First-principles data

gaseous PHF2, name: difluorophosphine / ωB97M-V without VV10//ωB97X-D3(BJ) / dipole moment 1.34 D / mean static electronic polarizability 4.05 Å³